DFT results

Compound  Symmetry  Theory  Cohesive energy correction ΔE_coh from AFQMC [eV/atom]
chalcopyrite AgInS2  -  AFQMC on cohesion (against r2SCAN)  0.09
RbAlP  C2/m  AFQMC on cohesion (against r2SCAN)  0.05